Calculated properties

Al(CH3)3I(ads) → Al(CH3)2I(ads) + CH3(ads) on Al-terminated theta-CuAl2(001) by harmonic transition-state theory on r²SCAN+rVV10//rev-vdW-DF2 (remark: the same calculation in rev-vdW-DF2 missed its lab check on barriers) -> log10 of the forward rate constant in s⁻¹ at 200 °C 8.2, log10 of the forward rate constant in s⁻¹ at 300 °C 9.1, log10 of the forward rate constant in s⁻¹ at 400 °C 9.7, log10 of the backward rate constant in site⁻¹ s⁻¹ at 300 °C and unit coverages 3.9
CH adsorbed on Ru(0001) precovered with 3.9 CO per nm², 1.02 nm² cell by optB88-vdW//rev-vdW-DF2 (remark: the same calculation in rev-vdW-DF2 missed its lab check on clean surfaces) -> formation energy relative to CH4(g) and H2(g) 0.60 eV, ΔE_ads relative to the clean surface (positive = weaker adsorption) 0.11 eV
polar orthorhombic (Pca2_1) Hf0.5Zr0.5O2, La on 6.25% of cation sites, Si on 3.12% of cation sites, compensating O vacancies on 1.56% of O sites, zero stress, single Zr15Hf14La2SiO63 SQS, homogeneous polarization switching via the tetragonal phase by GGA-PBEsol (remark: not checked against measurements; includes an atom's hop to another site) -> polarisation switching barrier 33.5 meV per formula unit, end-point energy difference of the switching path (final minus initial) at fixed dopant arrangement -9.4 meV per formula unit, Psp (half the switching charge along c) 46.3 μC cm⁻²
amorphous HfO2 surface bearing 6.7 OH groups per nm², tetrakis(tert-butoxo)hafnium adsorbed on a full inhibitor layer of butylphosphonic acid (bound by BuPO3H2 + OH* → PC4H10O3* + H2O; 3.3 per nm²), 10 Pa gas pressure, 1.19 nm² cell by transition-state theory on rev-vdW-DF2//r²SCAN+rVV10 (remark: not checked against measurements; crowded by its periodic images; one patch of a glass that a learned potential made; with estimated vibrations) -> log10 of the fractional coverage of physisorbed or chemisorbed intact molecules in equilibrium with the gas at 250 °C, not counting reactions -9.4
α-quartz silicon(IV) oxide, Os_Si center, total spin moment of 2 μB in the -2 charge state and 3 μB in the -3 charge state by HSE06 hybrid DFT (remark: a lower electronic state was found; an unsure charge correction; such energies were too low in their lab check) -> vertical photoionisation energy for electron release from charge state -3 2.06 eV, vertical emission energy for recombination of a valence band hole with the defect in charge state -3 5.76 eV
diamond cubic elemental silicon, Se_Si–V_Si, charge -1, spin 1/2, about Cs symmetry, nucleus: Si with 4 Si at 2.36 to 2.40 Å, 4.12 Å from the atom with the most spin, mean of 2 alike by PBEsol on HSE06 geometries (remark: not a gapped ground state in this method; sensitive to the k-mesh) -> N↑ − N↓ in the atom's Voronoi cell 0.019 electrons
β-gallium sesquioxide, F_O–V_Ga, charge 0, spin 1, on the Ga site with 4 O at a mean 1.84 Å and the O site with 3 Ga at a mean 1.91 Å, about C1 symmetry, nucleus: Ga with 6 O at 1.92 to 2.10 Å, 1.98 Å from the atom with the most spin, mean of 2 alike by r²SCAN on HSE06 geometries (remark: the isotropic part lacks core polarization; in a test radical the isotropic part was over 25% off the all-electron value) -> ⁶⁹Ga isotropic hyperfine coupling -44.3 MHz, Ga-69 dipolar hyperfine constant A_dip (A∥ = A_iso + 2A_dip) -0.47 MHz
HfZrO4 (P-1), N on O's site, an ordered alloy, on the 2i site with 1 Hf + 2 Zr + 1 O neighbours at a mean 2.20 Å by G0W0@r²SCAN + r²SCAN relaxation energies (remark: the host's gap may be too narrow; not converged with the cell's size; not checked against measurements) -> (0/2+) CTL above the VBM 1.89 eV, (-/0) CTL above the VBM 2.08 eV